Simulation summary

| Crystal | Case | Functional | Remark | Result |
|---|---|---|---|---|
| Si(100)-(2×1):H with H–Si–Si–H dimers | surface Si atom (bonded to 3 Si, and to Ru of the adsorbate; 1.4 Å below the adsorbate-free surface's top heavy atom) beside reacted RuO4 (split into O2Ru (on Si) and 2 × O (on Si)), surface concentration Γ = 0.85 nm⁻² | PBEsol ΔSCF on r2SCAN+rVV10 geometries | its lab check passed, but had no case like this; other products may be lower | Si 2p3/2 core-level binding energy (CLBE, from the surface's pre-adsorption vacuum level, aligned to one measured peak) 103.61 eV; Si 2p3/2 CLS relative to the substrate component -0.38 eV |
| m-HfO$_{2}$ | nearest-neighbor V$_{O}$–H$_{i}$ pair, q = -2, S = 1/2, 4-fold coordinated O site with a mean Hf–O distance of 2.20 Å, approximate C1 symmetry | PBEsol on HSE06 geometries | - | total spin population on the H atoms 0.01 electrons; total spin population on the Hf atoms 0.68 electrons; total spin population on the O atoms 0.31 electrons |